vanadium boride V3B2 [P4/mbm], (100) face, t_film = 11.5 Å / LDA (remark: doubtful: it includes the strain energy of another functional's geometry) / specific surface energy 4.49 J/m2
ZrTiSi4 [Amm2], (010) surface, 9.0 Å film / PBEsol / density of states within about 0.2 eV of the Fermi energy 0.499 states/eV per atom
Na2Li2TeSe [R3m], neutral Na vacancy (next to 6 Li, 3 Se and 1 Te), 24-atom cell / PBEsol / mean outward NN displacement Δr around the defect -0.202 Å / maximum host-atom displacement Δr_max 0.597 Å
Cs2PbGeI6 [P4/m] / PET-MAD-S 1.6 (machine-learned potential) / compression modulus 17 GPa
hafnium tin carbide Hf5SnC6 [P-62m] / PBE / calculated density 9.995 g cm⁻³ / average distance from each atom to its closest neighbor 2.219 Å / length of lattice vector a 6.685 Å / c lattice constant 4.650 Å / mean bond length at the Sn site for 4-fold coordination 2.286 Å / mean bond length at the Hf site for 4-fold coordination 2.246 Å
ordered Ge0.5Si0.5O2 [P2_1/c], (010) face, t_film = 4.3 Å / vdW-DF-cx / CBM depth below vacuum 5.55 eV
SbAsNb2O8 [Pm] / MACE-MPA-0+D3(BJ) (machine-learned potential) (remark: doubtful: the cell and its end members may not have kept one structure) / ΔE_mix vs. Pmn21 AsNbO4 and Pmn21 SbNbO4 -2.791 meV atom⁻¹
SnSi2Ge3 [Cmc2_1] / r2SCAN / hole effective mass m_h* harmonically averaged over directions 0.140 mₑ / ΔE_mix vs. P63mc SiGe and P63mc SnGe 10.37 meV atom⁻¹
intermetallic AuCuAl4 [I422] / PET-OMat-S (machine-learned potential) / atomic volume 16.3 Å³/atom
Ga3PAsSb [P3m1] / PBE (remark: doubtful: it includes the strain energy of another functional's geometry) / E_f -0.24 eV per atom
Mg2SnPCl3 [P4/mmm] / LDA / length of lattice vector a 5.346 Å / c lattice constant 5.380 Å
B2 CoAl, (110) face, t_film = 12.1 Å / PBE / specific surface energy 2.13 J/m2
Au3NbSe3S [R3m], Mo substituting for Nb, 1 in 4 / PBE / cell spin magnetic moment 0.926 Bohr magnetons / largest atomic spin magnetic moment 0.536 Bohr magnetons
SbInSeTe2 [R3m] / MACE-MPA-0+D3(BJ) (machine-learned potential) / atomic volume 29.0 Å³/atom
TlAuP2 [R3m] / PET-MAD-S 1.6 (machine-learned potential) / E_f 0.27 eV per atom
stishovite (SiO2) [P4_2/mnm], (110) face, t_film = 11.9 Å / PBE+D3(BJ) / CBM depth below vacuum 3.91 eV [expt.: SiO2 (amorphous): electron affinity 0.9 eV (298 K)]
ScAl3O6 [R3], Co substituting for Sc, 1 in 4 / PBEsol / length of lattice vector a 4.887 Å / c lattice constant 13.18 Å / doped-site bond distance d_avg, averaged over the 6 nearest neighbours 1.956 Å / relative change in volume per atom -1.716 %
BiSb3Te6 [Cm], two-dimensional structure, layer number N = 1 / PBE+D3(BJ) / cleavage energy E_cl 0.46 J/m2
β-GaS [P6_3/mmc], two-dimensional structure, 4 ML / r²SCAN+D3(BJ)-ATM / CBM depth below vacuum 3.85 eV
Cd3Se2Te [P3m1], (11-20) face, t_film = 4.5 Å / PBE / average distance from each atom to its closest neighbor 2.641 Å / slab thickness d between the centres of the outermost atoms 3.057 Å / shortest nearest-neighbor distance 2.604 Å
CuPt-ordered Ga0.5Al0.5As, (11-20) face, t_film = 16.0 Å / HSE06@PBE / CBM depth below vacuum 3.94 eV
lithium silver sulfide LiAgS [P4_2/mmc] / PBEsol+D3 / atomic volume 17.1 Å³/atom
tin oxide SnO, N_O in a sheet, sublattice concentration 1/18 / LDA / electron work function 4.95 eV
HfO2 [P42/nmc], (100) surface, 3.6 Å film / PBE / CBM depth below vacuum 2.30 eV [expt.: HfO2 (phase not stated): electron affinity 2.7 eV]